DFT results

A missing Ga atom (v_Ga) in orthorhombic gallium aluminum nitride Ga₂AlN₃ (space group Imm2) (growth conditions most conducive to defect formation) was studied in r²SCAN with HSE06 band edges, where its formation energy with Fermi level at valence band top (charge +3) equals 4.83 eV, its formation energy with Fermi level at valence band top (charge +2) equals 5.96 eV, its formation energy with Fermi level at valence band top (charge +1) equals 6.14 eV, its formation energy with Fermi level at valence band top (charge 0) equals 6.96 eV, its formation energy with Fermi level at valence band top (charge -1) equals 8.80 eV and its formation energy with Fermi level at valence band top (charge -2) equals 10.97 eV.
Within r²SCAN+rVV10 with HSE06 band edges, N on S's site in WSeS (space group P-6m2) (in the growth that favours it most) (remark: further charges may be stable) is found to have a formation energy with Fermi level at valence band top (charge -1) of 1.74 eV.